Simulation summary

[rev-vdW-DF2] GeY2Sb2Te7 [P3m1], ε_biax = -1.5% in the (0001) plane: strain energy = 3.348 meV/atom, average in-plane normal stress (+ tensile, − compressive) = -1.130 GPa
[PET-OMat-S (machine-learned potential)] Ga2PAs [P3m1], ε_biax = -2% in the (10-10) plane: strain energy = 8.310 meV/atom, average in-plane normal stress (+ tensile, − compressive) = -3.050 GPa
[LDA] HfZrSi2O8 [I-4m2], -1.5% biaxial strain in the (001) plane: strain energy = 6.603 meV/atom, average in-plane normal stress (+ tensile, − compressive) = -6.847 GPa
[GGA-PBEsol] α-AlPO4, uniaxial strain ε = +1.5% along [11-20]: strain energy = 0.284 meV/atom, applied uniaxial stress (σ > 0 for tension) = 0.801 GPa
[PW91] tetragonal perovskite BaTiO3, ε_biax = +1.6% in the (100) plane (remark: doubtful: it includes the strain energy of another functional's geometry): strain energy = -8.072 meV/atom
[GGA-PBE] AlN, ε = +2% along [11-20], all other strain components zero: strain energy = 4.711 meV/atom, applied uniaxial stress (σ > 0 for tension) = 7.154 GPa
[PET-OMat-S (machine-learned potential)] Cd6S3SeTe2 [P3m1], under biaxial strain of +3% in the (11-20) plane, other dimensions fixed: strain energy = 15.66 meV/atom, average in-plane normal stress (+ tensile, − compressive) = 2.619 GPa
[GFN1-xTB (tight binding)] C, atomically thin sheet, -1.2% equibiaxial in-plane strain: strain energy = 11.71 meV/atom, mean in-plane 2D stress (positive = tensile) = -6.159 N/m
[PET-OMAD-S (machine-learned potential)] YNi4B [P6/mmm], ε = +3% along [11-20], all other strain components zero: strain energy = 8.611 meV/atom, applied uniaxial stress (σ > 0 for tension) = 7.096 GPa
[PET-MAD-S 1.6 (machine-learned potential)] ReMoS2Se2, sheet, +1% biaxial strain in its plane: strain energy = 2.071 meV/atom, mean in-plane 2D stress (positive = tensile) = 1.079 N/m
[MACE-MPA-0 (machine-learned potential)] Li2NbBiO6 [R3], under biaxial strain of +3.6% in the (0001) plane, other dimensions fixed: strain energy = 21.81 meV/atom, average in-plane normal stress (+ tensile, − compressive) = 7.243 GPa
[MACE-MPA-0 (machine-learned potential)] SnGe2 [C2/m], ε_biax = +3% in the (001) plane: strain energy = 10.97 meV/atom, average in-plane normal stress (+ tensile, − compressive) = 2.088 GPa